First-principles data

hexagonal La$_2$O$_3$, substitutional fluorine impurity at the oxygen site neighboring an oxygen monovacancy, charge -2, spin 3/2, on the O site with 6 La at a mean 2.73 Å and the O site with 4 La at a mean 2.39 Å, about Cs symmetry, nucleus: La with 6 O at 2.31 to 2.73 Å and 1 F at 2.96 Å, 3.83 Å from the atom with the most spin
functional: PBEsol on HSE06 geometries
remark: hardly checked against measurements for such a metal; the ground state is unsure; the orbital term is left out, and may be large; the isotropic part lacks core polarization
A$_{iso}$(¹³⁹La): 65.8 MHz
anisotropic ¹³⁹La hyperfine coupling constant b (A∥ = a + 2b): 7.40 MHz